{"formula": "4H-SiC", "sg": "P63mc", "case": "Rh on Si's site, 4H polytype, hexagonal (h) Si site, charge +1, no free-carrier scattering, 1e20 defects/cm³, 300 K, relaxation-time approximation", "xc": "HSE06 (partly with r²SCAN force constants) + T-matrix and Boltzmann transport", "remark": "the same calculation in r2SCAN missed its lab check on dopants that give free carriers; the defect's scattering is probably a little low; from a small supercell, whose images affect the defect strongly", "phonon frequency at 50% cumulative lattice thermal conductivity [THz]": 2.6, "phonon mean free path at 50% cumulative thermal conductivity [nm]": 1300}